First-principles data

r2SCAN run on CsNO3 (space group R3m), (12-32) face (remark: perhaps lowered by a distortion) finished: surface energy = 0.19 J/m²
r2SCAN run on Tc3Co (space group Pmm2), (212) face finished: surface energy = 2.95 J/m²
r2SCAN run on Y3Ni8Ge8 (space group I4/mmm), (103) surface, no spin finished: surface energy = 1.39 J/m²
r2SCAN+D4 run on Y5Cu2O4(OH)2Se2S2 (space group R-3m), (0001) face finished: surface energy = 0.23 J/m²
r2SCAN run on RhSnBr5 (space group P21), (001) face finished: surface energy = 0.03 J/m²
r2SCAN run on Sr2Ca3Si2N6 (space group C2/c), (11-1) surface (remark: may be polar) finished: surface energy = 1.42 J/m²
r2SCAN run on Ni6Zn2C (space group P4/mmm), (001) surface finished: surface energy = 1.80 J/m²
r2SCAN+rVV10 run on Gd4IrTe3 (space group I-43m), (310) face finished: surface energy = 0.90 J/m²
r2SCAN run on LaNbO3 (space group Pnma), (210) face finished: surface energy = 1.02 J/m²
r2SCAN+rVV10 run on Zn5In4As4Te5 (space group Cmc21), (110) face finished: surface energy = 0.51 J/m²
r2SCAN run on Cs2SnSe3 (space group C2/m), (11-1) face finished: surface energy = 0.12 J/m²
r2SCAN run on CsScTe2 (space group R-3m), (10-11) surface finished: surface energy = 0.29 J/m²
r2SCAN+rVV10 run on NiIn8Se6 (space group Pnnm), (101) face, spin polarisation off finished: surface energy = 0.51 J/m²
r2SCAN run on Ca3TiO5 (space group P4/mmm), (210) face finished: surface energy = 0.87 J/m²
r2SCAN+D4 run on CuTe2I (space group P21/c), (001) face finished: surface energy = 0.14 J/m²
r2SCAN run on α-RhBi2, (010) face finished: surface energy = 0.78 J/m²